Computed values

We ran PET-OMat-S (machine-learned potential) on tetragonal Ce₄Mn₄Si₃Ge (space group I4mm) and found that its polycrystalline shear modulus in the Voigt-Reuss-Hill approximation is 22.38 GPa, its Hill-averaged Young's modulus is 61.24 GPa, its frequency of the highest optical mode at Γ in the computed cell is 350.0 cm^-1, its alloy formation enthalpy from the P4/nmm parent compounds CeMnSi and CeMnGe is 2.07 meV atom⁻¹ and its Poisson's ratio νH in the Hill approximation is 0.368. When orthorhombic ordered Mo₀.₅W₁.₅Ta (space group Amm2) is calculated with PET-MAD-S 1.6 (machine-learned potential), the polycrystalline shear modulus in the Voigt-Reuss-Hill approximation is 89.03 GPa, the Hill-averaged Young's modulus is 232.2 GPa, the Poisson's ratio νH in the Hill approximation is 0.304, the longitudinal acoustic velocity (polycrystalline average) is 4.322 km s⁻¹, the transverse wave speed cT in a polycrystalline solid is 2.295 km s⁻¹ and the θD from elastic constants is 299.8 K. We ran PET-OMat-S (machine-learned potential) on orthorhombic WCu₂Ni (space group Pmmm) and found that its polycrystalline shear modulus in the Voigt-Reuss-Hill approximation is 57.00 GPa, its Hill-averaged Young's modulus is 155.6 GPa, its Poisson's ratio νH in the Hill approximation is 0.365, its longitudinal acoustic velocity (polycrystalline average) is 4.710 km s⁻¹, its transverse wave speed cT in a polycrystalline solid is 2.171 km s⁻¹ and its θD from elastic constants is 312.2 K. When cubic Mg₂YAg (space group F4̄3m) is calculated with SevenNet-l3i5 (machine-learned potential), the polycrystalline shear modulus in the Voigt-Reuss-Hill approximation is 18.65 GPa, the Hill-averaged Young's modulus is 49.18 GPa, the second-order elastic constant C11 is 58.44 GPa, the second-order elastic constant C12 is 38.62 GPa, the second-order elastic constant C44 is 28.44 GPa and the Poisson's ratio νH in the Hill approximation is 0.319. We ran GGA-PBEsol on trigonal KMgBiCl₆ (space group P312) and found that its polycrystalline shear modulus in the Voigt-Reuss-Hill approximation is 6.48 GPa, its Hill-averaged Young's modulus is 17.05 GPa, its second-order elastic constant C11 is 34.24 GPa, its second-order elastic constant C12 is 18.90 GPa and its second-order elastic constant C13 is 10.40 GPa. We ran PET-MAD-S 1.6 (machine-learned potential) on tetragonal ordered In₀.₈Ga₀.₂N (space group I4̄) and found that its polycrystalline shear modulus in the Voigt-Reuss-Hill approximation is 62.44 GPa, its Hill-averaged Young's modulus is 164.0 GPa, its second-order elastic constant C11 is 213.3 GPa, its second-order elastic constant C12 is 101.8 GPa, its second-order elastic constant C13 is 124.8 GPa and its second-order elastic constant C33 is 190.9 GPa. When Li2CdI4 (space group C2/m) is calculated with PET-OMat-S (machine-learned potential), the polycrystalline shear modulus in the Voigt-Reuss-Hill approximation is 5.08 GPa, the Hill-averaged Young's modulus is 13.33 GPa, the Poisson's ratio νH in the Hill approximation is 0.312, the longitudinal acoustic velocity (polycrystalline average) is 2.100 km s⁻¹, the transverse wave speed cT in a polycrystalline solid is 1.098 km s⁻¹ and the θD from elastic constants is 111.1 K. When tetragonal YNbO₄ (space group I4₁/amd) is calculated with PET-MAD-S 1.6 (machine-learned potential), the polycrystalline shear modulus in the Voigt-Reuss-Hill approximation is 45.45 GPa, the Hill-averaged Young's modulus is 122.3 GPa, the second-order elastic constant C11 is 232.7 GPa, the second-order elastic constant C12 is 70.46 GPa, the second-order elastic constant C13 is 78.22 GPa and the second-order elastic constant C33 is 268.9 GPa. When monoclinic Ca₂HfTaSb₄ (space group P2/m) is calculated with MACE-MPA-0 (machine-learned potential), the polycrystalline shear modulus in the Voigt-Reuss-Hill approximation is 29.87 GPa, the Hill-averaged Young's modulus is 75.98 GPa, the Poisson's ratio νH in the Hill approximation is 0.272, the longitudinal acoustic velocity (polycrystalline average) is 3.659 km s⁻¹, the transverse wave speed cT in a polycrystalline solid is 2.049 km s⁻¹ and the θD from elastic constants is 226.2 K. We ran PET-MAD-S 1.6+D3(BJ) (machine-learned potential) on tetragonal GaAl₂P₂Sb (space group I4̄m2) and found that its polycrystalline shear modulus in the Voigt-Reuss-Hill approximation is 38.65 GPa, its Hill-averaged Young's modulus is 97.95 GPa, its second-order elastic constant C11 is 123.4 GPa, its second-order elastic constant C12 is 30.79 GPa, its second-order elastic constant C13 is 53.59 GPa and its second-order elastic constant C33 is 108.5 GPa. We ran EAM (force field) on tetragonal Mg₅Pd (space group P4/mmm) (remark: doubtful: it relaxed to a cell whose proportions differ from the given one's by over 8%) and found that its polycrystalline shear modulus in the Voigt-Reuss-Hill approximation is 19.42 GPa, its Hill-averaged Young's modulus is 50.86 GPa, its second-order elastic constant C11 is 84.26 GPa, its second-order elastic constant C12 is 14.79 GPa, its second-order elastic constant C13 is 35.96 GPa and its second-order elastic constant C33 is 58.83 GPa. When orthorhombic Ti₃NbC₂N₂ (space group Cmmm) is calculated with GFN1-xTB (tight binding), the polycrystalline shear modulus in the Voigt-Reuss-Hill approximation is 140.4 GPa, the Hill-averaged Young's modulus is 355.9 GPa, the Poisson's ratio νH in the Hill approximation is 0.268, the longitudinal acoustic velocity (polycrystalline average) is 8.153 km s⁻¹, the transverse wave speed cT in a polycrystalline solid is 4.592 km s⁻¹ and the θD from elastic constants is 731.3 K. When tetragonal Y₆Mg₂AlIn₃ (space group I4mm) is calculated with PET-MAD-S 1.6 (machine-learned potential), the polycrystalline shear modulus in the Voigt-Reuss-Hill approximation is 24.57 GPa, the Hill-averaged Young's modulus is 63.90 GPa, the second-order elastic constant C11 is 102.5 GPa, the second-order elastic constant C12 is 11.79 GPa, the second-order elastic constant C13 is 45.86 GPa and the second-order elastic constant C33 is 67.96 GPa. When cubic Sr₂Pd (space group Fm3̄m) is calculated with GGA-PBEsol, the polycrystalline shear modulus in the Voigt-Reuss-Hill approximation is 11.32 GPa, the Hill-averaged Young's modulus is 30.19 GPa, the second-order elastic constant C11 is 72.94 GPa, the second-order elastic constant C12 is 8.96 GPa, the second-order elastic constant C44 is 4.64 GPa and the Poisson's ratio νH in the Hill approximation is 0.334. When tetragonal Zr₄FeNi (space group P4/mmm) is calculated with EAM (force field), the polycrystalline shear modulus in the Voigt-Reuss-Hill approximation is 44.20 GPa, the Hill-averaged Young's modulus is 118.1 GPa, the second-order elastic constant C11 is 156.9 GPa, the second-order elastic constant C12 is 92.44 GPa, the second-order elastic constant C13 is 109.6 GPa and the second-order elastic constant C33 is 144.4 GPa. When trigonal Ba₃Ga₃Ge₂SbO₁₄ (space group P321) is calculated with GGA-PBEsol, the polycrystalline shear modulus in the Voigt-Reuss-Hill approximation is 42.30 GPa, the Hill-averaged Young's modulus is 111.0 GPa, the second-order elastic constant C11 is 142.3 GPa, the second-order elastic constant C12 is 69.14 GPa and the second-order elastic constant C13 is 74.55 GPa.